Compound & Space group & Functional & ε$_{2}$^inter(0.5 eV) & ε$_{2}$^inter(0.75 eV) & ε$_{2}$^inter(1 eV) & ε$_{2}$^inter(1.25 eV) & ε$_{2}$^inter(1.5 eV) & ε$_{2}$^inter(2 eV) \\
\hline
Sn$_{4}$Rh$_{4}$Ba$_{3}$ & I$\bar{4}$3m, #217 & DFT-r2SCAN & 63 & 39 & 32 & 17 & 16 & 14 \\